Simulation summary

C54 TiSi2 (Fddd) (+0.75% shear strain between [100] and [001]) was studied in DFT-PBEsol, where its electronic density of states near the Fermi level (within about 0.2 eV) equals 0.366 states/eV per atom, its E_strain equals 0.293 meV atom⁻¹ and its shear stress σs equals 0.884 GPa. Within DFT-PBEsol, Ir6NbTa (P-6m2, No. 187) (+3% biaxial strain in the (0001) plane) is found to have an electronic density of states near the Fermi level (within about 0.2 eV) of 0.407 states/eV per atom, an E_strain of 54.38 meV atom⁻¹ and a mean biaxial stress (tension positive) of 18.45 GPa. Within DFT-r2SCAN, V7Mo2 (C2/m) (at 2 GPa) is found to have an electronic density of states near the Fermi level (within about 0.2 eV) of 1.291 states/eV per atom. Within DFT-PBEsol, La2TiZnAs2O2 (P-4m2) (-0.75% uniaxial strain along [100]) is found to have an electronic density of states near the Fermi level (within about 0.2 eV) of 0.531 states/eV per atom, an E_strain of 0.406 meV atom⁻¹ and an applied uniaxial stress (σ > 0 for tension) of -0.989 GPa. Within rVV10, HfReSe3Te (P3m1, No. 156) is found to have an electronic density of states near the Fermi level (within about 0.2 eV) of 0.566 states/eV per atom, a spin polarisation in the vicinity of the Fermi level of 59.93 %, a G_VRH of 21.52 GPa, a polycrystalline Young's modulus (Hill) of 54.16 GPa, an elastic stiffness constant C11 of 94.62 GPa and an elastic stiffness constant C12 of 31.11 GPa. Within rMS-RPBEl, CrMn3Zr4 (P4/mmm, No. 123) (on the lattice of Mo4CrMn3) is found to have an electronic density of states near the Fermi level (within about 0.2 eV) of 1.077 states/eV per atom. Cl6Cu2Mo (R-3, No. 148) (-0.75% biaxial strain in the (0001) plane) was studied in r2SCAN+D3(BJ), where its electronic density of states near the Fermi level (within about 0.2 eV) equals 0.479 states/eV per atom, its spin polarisation in the vicinity of the Fermi level equals 99.95 %, its maximum atom-resolved spin moment equals 2.031 μB, its E_strain equals 0.757 meV atom⁻¹ and its mean biaxial stress (tension positive) equals -0.571 GPa. Within DFT (LDA), PtRhW6 (P4/mmm, No. 123) is found to have an electronic density of states near the Fermi level (within about 0.2 eV) of 0.904 states/eV per atom. CGaRe2 (P63/mmc, No. 194) was studied in DFT (LDA), where its electronic density of states near the Fermi level (within about 0.2 eV) equals 0.823 states/eV per atom. Co2Ru3 (I4/mmm, No. 139) was studied in r2SCAN-L, where its electronic density of states near the Fermi level (within about 0.2 eV) equals 1.308 states/eV per atom, its spin polarisation in the vicinity of the Fermi level equals -9.23 % and its maximum atom-resolved spin moment equals 1.474 μB. InMg2Rh (Cmcm, No. 63) (+1.2% shear strain between [001] and [010]) was studied in DFT-r2SCAN, where its electronic density of states near the Fermi level (within about 0.2 eV) equals 0.406 states/eV per atom, its E_strain equals 0.356 meV atom⁻¹ and its shear stress σs equals 0.509 GPa. CMo2N3Nb2 (P3m1, No. 156) (+2.4% uniaxial strain along [0001]) was studied in WC, where its electronic density of states near the Fermi level (within about 0.2 eV) equals 0.362 states/eV per atom. Within WC, cubic niobium carbide (+1.6% biaxial strain in the (110) plane) is found to have an electronic density of states near the Fermi level (within about 0.2 eV) of 0.380 states/eV per atom and a mean carrier speed at the Fermi energy of 7.783 10⁵ m/s. OsSn2 (I4/mcm, No. 140) (+1.5% uniaxial strain along [100]) was studied in DFT-r2SCAN, where its electronic density of states near the Fermi level (within about 0.2 eV) equals 0.770 states/eV per atom, its E_strain equals 3.082 meV atom⁻¹ and its applied uniaxial stress (σ > 0 for tension) equals 2.909 GPa. Within DFT-r2SCAN, LaLuP2 (R-3m, No. 166) is found to have an electronic density of states near the Fermi level (within about 0.2 eV) of 0.070 states/eV per atom. Within OFR2, Ca2Ir2In (Immm) is found to have an electronic density of states near the Fermi level (within about 0.2 eV) of 0.459 states/eV per atom. Within DFT-r2SCAN, Pd7Cu (I4/mmm) is found to have an electronic density of states near the Fermi level (within about 0.2 eV) of 1.431 states/eV per atom, a G_VRH of 50.76 GPa, a polycrystalline Young's modulus (Hill) of 139.4 GPa, an elastic stiffness constant C11 of 221.8 GPa, an elastic stiffness constant C12 of 163.3 GPa and an elastic stiffness constant C13 of 162.4 GPa. C2FeSc (Amm2, No. 38) (+1.6% biaxial strain in the (001) plane, other dimensions held) was studied in DFT-HSE06, where its electronic density of states near the Fermi level (within about 0.2 eV) equals 0.267 states/eV per atom, its spin polarisation in the vicinity of the Fermi level equals -45.00 % and its maximum atom-resolved spin moment equals 2.146 μB. Within vdW-DF-cx, germanium diselenide (GeSe2) (R-3m, No. 166) (remark: doubtful: it relaxed to a cell whose proportions differ from the given one's by over 8%) is found to have an electronic density of states near the Fermi level (within about 0.2 eV) of 0.459 states/eV per atom and a mean carrier speed at the Fermi energy of 4.741 10⁵ m/s. rock-salt gallium telluride (at 2 GPa) was studied in DFT-HSE06, where its electronic density of states near the Fermi level (within about 0.2 eV) equals 0.369 states/eV per atom and its mean carrier speed at the Fermi energy equals 12.18 10⁵ m/s. GeTaY (P4/nmm, No. 129) was studied in LDA (VWN) (remark: doubtful: the average over energy may be far from the value at the Fermi level itself, and can even change the other way), where its electronic density of states near the Fermi level (within about 0.2 eV) equals 1.003 states/eV per atom. LaCoIn6 (P4/mmm) was studied in vdW-DF-cx, where its electronic density of states near the Fermi level (within about 0.2 eV) equals 0.453 states/eV per atom. Within DFT (LDA), CoTaTi2 (Ama2, No. 40) is found to have an electronic density of states near the Fermi level (within about 0.2 eV) of 1.190 states/eV per atom. Ni7Pt (P-6m2, No. 187) (on the lattice of CoNi7) was studied in DFT-PBEsol, where its electronic density of states near the Fermi level (within about 0.2 eV) equals 1.780 states/eV per atom, its spin polarisation in the vicinity of the Fermi level equals -76.98 %, its maximum atom-resolved spin moment equals 0.679 μB, its magnetocrystalline anisotropy K per atom (K > 0 for an easy axis) equals 0.023 meV atom⁻¹, its uniaxial magnetocrystalline anisotropy constant Ku (positive for easy axis) equals 0.349 MJ/m³ and its M_orb for the most magnetic atomic species equals 0.033 μB.